DFT results

Task: estimate the r2SCAN+D4 result for AgO3Se (P21/m, No. 11) (+3% biaxial strain in the (001) plane).
Answer: volume 12.7 Å³ per atom

Task: estimate the hybrid DFT (HSE06) result for NbMoW (Imma).
Answer: volume 17.1 Å³ per atom

Task: estimate the WC result for CNTaW (P-6m2, No. 187).
Answer: volume 10.6 Å³ per atom

Task: estimate the MACE-MPA-0 (machine-learned potential) result for Na2ZnSnSeTe3 (Cm).
Answer: volume 35.0 Å³ per atom

Task: estimate the DFT-PBEsol result for Rb2GeF2Cl4 (I4/mmm).
Answer: volume 25.0 Å³ per atom

Q: What does hybrid DFT (HSE06) give for Cd8S6SeTe (R3m, No. 160)?
A: The volume is 27.0 Å³ per atom.

Q: What does hybrid DFT (HSE06) give for Ti2WPt (Fm-3m)?
A: The volume is 15.3 Å³ per atom.

Task: estimate the DFT-PBEsol result for NbO6SnTa (Cm, No. 8) (-0.5% biaxial strain in the (001) plane).
Answer: volume 14.3 Å³ per atom

Q: What does PET-OMat-S (machine-learned potential) give for B3CMn8 (P422, No. 89)?
A: The volume is 8.8 Å³ per atom.

Q: What does r2SCAN+D3(BJ) give for Br5ILi2Te (Cm, No. 8)?
A: The volume is 29.0 Å³ per atom.

Task: estimate the optB88-vdW result for In4GaP4Bi (Imm2).
Answer: volume 27.5 Å³ per atom

Task: estimate the DFT (r2SCAN) result for TiNiCu (I4mm).
Answer: volume 12.6 Å³ per atom

Q: What does PET-OMat-S (machine-learned potential) give for beta1-Cu3Al (Fm-3m)?
A: The volume is 12.4 Å³ per atom.

Q: What does OFR2 give for Ag2MgSc3 (P4/mmm, No. 123)?
A: The volume is 20.6 Å³ per atom.

Q: What does OFR2 give for Mg2O4V (C2/m, No. 12)?
A: The volume is 11.3 Å³ per atom.

Q: What does DFT (r2SCAN) give for V2RuNiSn2 (I-42d)?
A: The volume is 17.3 Å³ per atom.